{"compound": "orthorhombic Hg4 Mg1 S1 Te4", "space_group": "Imm2", "system": "neutral sulfur vacancy, 50-atom supercell, elemental reference states", "method": "DFT (LDA)", "remark": "doubtful: it includes the strain energy of another functional's geometry", "formation enthalpy [eV]": 2.2}
{"compound": "monoclinic Pt1 S2 Se2 Ta1", "space_group": "Cm", "method": "BEEF-vdW", "enthalpy of formation [eV per atom]": -0.6}
{"compound": "6H-ZnS", "space_group": "P63mc", "system": "As substituting for Zn (site 2 of 3), 1 in 24", "method": "DFT-r2SCAN", "energy of substitution [eV]": 4.3}
{"compound": "orthorhombic C5 Y4", "space_group": "Pbam", "system": "lanthanum dopant on an yttrium site (5-fold site), 1 in every 16 substituted", "method": "r2SCAN+SOC", "remark": "doubtful: it includes the strain energy of another functional's geometry", "energy of substitution [eV]": 0.5}
{"compound": "hexagonal Co1 Ru1 Ta1(10-10) surface", "space_group": "P6_3/mmc", "system": "d_slab = 7.3 Å", "method": "DFT-PBEsol", "magnetic moment [μB per atom]": 0.2}
{"compound": "tetragonal In1 P1 Pt4", "space_group": "P4/mmm", "method": "DFT-PBEsol", "average DOS within approximately ±0.4 eV of the Fermi level [states/eV per atom]": 0.324}
{"compound": "YZr4Ru5", "space_group": "P4/mmm", "method": "BEEF-vdW", "average DOS within approximately ±0.2 eV of the Fermi level [states/eV per atom]": 0.301}
{"compound": "rhombohedral Co2 Cu1 Sn4(10-11) surface", "space_group": "R-3m", "system": "d_slab = 7.0 Å", "method": "DFT-PBEsol", "surface energy γ [J m-2]": 1.1}
{"compound": "monoclinic Ge3 S1 Se4 Sn2", "space_group": "Cm", "system": "antimony dopant on a tin site (next to 6 Se), 1 in every 6 substituted", "method": "BEEF-vdW", "computed gap between the highest occupied and lowest unoccupied levels [eV]": 0.000}
{"compound": "CaHgSn", "system": "(10-10) film, about 8 Å thick, with Au for the outermost Hg", "method": "DFT-HSE06", "computed VBM–CBM gap [eV]": 0.0}
{"compound": "Ga2 S1 Te1", "system": "neutral gallium on the sulfur site in a sheet, supercell size: 48 atoms", "method": "DFT-HSE06", "computed largest gap near EF [eV]": 1.531, "computed gap between the highest occupied and lowest unoccupied levels [eV]": 0.000}
{"compound": "Ge8SSe2Te5", "space_group": "Pm", "system": "neutral Se-on-Te antisite (site 5 of 5), 32-atom cell", "method": "mTASK", "computed largest gap near EF [eV]": 0.633, "computed gap between the highest occupied and lowest unoccupied levels [eV]": 0.633}
{"compound": "hexagonal Al3 Ba5 Ga2 Sn1", "space_group": "P-6m2", "system": "cadmium dopant on a gallium site, 25% Cd doping", "method": "DFT-PBEsol", "average DOS within approximately ±0.4 eV of the Fermi level [states/eV per atom]": 0.475}
{"compound": "Co2AgAl4", "space_group": "R-3m", "system": "(11-20) surface, 7.0 Å film", "method": "MS0", "remark": "doubtful", "WF [eV]": 4.3}
{"compound": "tetragonal Au4 Rh1 Y5(110) surface", "space_group": "P4/mmm", "system": "d_slab = 7.5 Å", "method": "DFT-PBEsol", "surface energy γ [J m-2]": 1.1}
{"compound": "trigonal Ba1 Ca1 Li2 P2", "space_group": "P-3m1", "system": "neutral interstitial argon, 54-atom supercell, elemental reference states", "method": "DFT-r2SCAN", "formation enthalpy [eV]": 2.9}